DFT results

r2SCAN predicts that HfTa(PO4)3 (space group R3c) has an average on-site IFC (Hf) of 447 N/m, an average on-site IFC (Ta) of 582 N/m, an average on-site IFC (P) of 1025 N/m and an average on-site IFC (O) of 371 N/m.